DFT results

KSeO2F in P21/m by r²SCAN+rVV10 → highest zone-centre vibrational wavenumber excluding the longitudinal-optical (LO) shift 908 cm-1, position of the strongest Raman peak between 120 and 400 cm⁻¹ 374 cm-1, differential Raman cross-section per unit volume of the most intense peak between 120 and 400 cm⁻¹ 430.6 10⁻⁹ per cm and steradian, combined scattering efficiency of all Raman peaks from 120 to 400 cm⁻¹ (longitudinal optical phonons omitted) 547.5 10⁻⁹ per cm and steradian, Raman area ratio A_peak/A_total (strongest peak within 120–400 cm⁻¹ over full spectrum) 53 %